Computed values

rhombohedral Sn2SrSb2 [R-3m, No. 166] was studied in HSE06, where its calculated band gap with spin-orbit coupling equals 0.00 eV. Within r2SCAN+rVV10, monoclinic Sn2AuSe4 [Cc, No. 9] is found to have a calculated band gap with spin-orbit coupling of 0.00 eV. CoNi9Sb2 [P4/mmm] was studied in r2SCAN, where its calculated band gap with spin-orbit coupling equals 0.00 eV. half-Heusler MnCoTe was studied in r2SCAN, where its calculated band gap with spin-orbit coupling equals 0.00 eV.